DFT results

| Formula | Space group | Case | Functional | Enthalpy of formation [eV per atom] |
|---|---|---|---|---|
| Sc3RuCoAl3Ga | Pm | Pm order with 33% unlike pairs | r2SCAN meta-GGA | -0.6 |